Simulation summary

C₂H₅* + O* -> C₂H₄* + OH* on Ru (0001) | rev-vdW-DF2 (remark: this method missed its lab check) | E_a relative to separately adsorbed reactants 1.20 eV
CHCHCHCHCCC* + O* -> CCHCHCHCCC* + OH* on Mo (110) | rev-vdW-DF2 (remark: this method missed its lab check) | E_a relative to separately adsorbed reactants 1.36 eV